{"formula": "individual Fe atom on the (110) surface of W", "xc": "PBEsol", "remark": "the same calculation in r2SCAN+rVV10 missed its lab check on barriers", "Ed (hopping, easiest direction) [eV]": 0.589}
{"formula": "Ga diffusion along the Σ11 (113)[1-10] symmetric tilt grain boundary in fcc Cu", "xc": "RPBE", "remark": "the same calculation in r2SCAN missed its lab check", "substitutional gallium energy relative to the most stable gallium state there [eV]": 0.00, "relative energy of the substitutional Ga–vacancy pair on Cu sites, referenced to the most stable Ga state there [eV]": 0.75, "relative stability of the Ga interstitial/interstitialcy (energy above the lowest-energy Ga state there) [eV]": 1.78}
{"formula": "β-Ga2O3", "case": "pair made of a Zn dopant on a Ga site and a Mg dopant on a Ga site, charge 0, spin 1, on the Ga site with 4 O at a mean 1.84 Å and the Ga site with 6 O at a mean 2.00 Å, about C1 symmetry, nucleus: O with 3 Ga at 1.86 to 2.00 Å, 2.49 Å from the atom with the most spin", "xc": "DD-PBE0 on HSE06 geometries", "remark": "the ground state is unsure", "isotropic ¹⁷O hyperfine constant A_iso [MHz]": -17.3, "axial component of the ¹⁷O hyperfine tensor, (A∥ − A_iso)/2 [MHz]": -11.6, "¹⁷O quadrupole coupling constant [MHz]": 3.39, "Voronoi atomic spin population ρ [electrons]": 0.131}
{"formula": "H–P bond cleavage in adsorbed PH, leaving H* and P*, on CoSi2(110) with mixed Co/Si termination", "xc": "RPBE//rev-vdW-DF2", "remark": "not checked against measurements", "reaction energy with each species adsorbed separately [eV]": -0.48}
{"formula": "magnesium oxide (MgO)", "case": "Ge dopant on a Mg site, total magnetization (μB): 1 for q = +1, 0 for q = 0", "xc": "HISS", "remark": "one charge is never the lowest (negative U); such values missed their lab check", "emission FWHM at 0 K for electron capture in charge state +1 [eV]": 0.84, "FWHM at 0 K of the luminescence from hole capture by a centre of charge 0 [eV]": 0.75}
{"formula": "alpha-Al2O3", "sg": "R-3c", "case": "pair made of a Cu interstitial defect and a Mg dopant on an Al site, charge +1, spin 1/2, about C1 symmetry, nucleus: Mg with 6 O at 1.91 to 2.08 Å and 1 Cu at 2.20 Å, part of the defect, 2.2 Å from the atom with the most spin", "xc": "r2SCAN on HSE06 geometries", "remark": "the isotropic part lacks core polarization", "isotropic HFCC of magnesium-25 [MHz]": 1.22, "²⁵Mg axial hyperfine parameter b (A∥ = a + 2b) [MHz]": -0.20}
{"formula": "m-HfO2", "case": "pair made of a La dopant on a Hf site and a C dopant on an O site, at the O site with 3 Hf neighbors (average distance 2.08 Å), spin moment 0 μB in the +3 charge state and 1 μB in the +2 charge state", "xc": "r2SCAN", "remark": "it has rearranged away from the named sites; such energies were too low in their lab check", "vertical transition energy for radiative electron capture, initial charge state +3 [eV]": 1.15, "vertical photoionization energy for electron emission from charge state +2 [eV]": 3.82}
{"formula": "amorphous SiO2 after drying, with 1.4 free OH/nm² and exposed, strained Si centers", "case": "F atom (bonded to Si of the surface; one of 2 alike) of reacted ClF3 (split into ClFO (with O from the slab, with no bond to the surface) and 2 × F (on Si)), coverage 0.69 × 10¹⁴ cm⁻²", "xc": "PBEsol ΔSCF on r2SCAN+rVV10 geometries", "remark": "not checked against measurements; one small patch, and a learned potential made the glass; the surface is metastable, as it has a lower form; other products may be lower", "F 1s CLS relative to gas-phase ClF3 (F bonded to Cl, averaged over 3 atoms) [eV]": -0.74}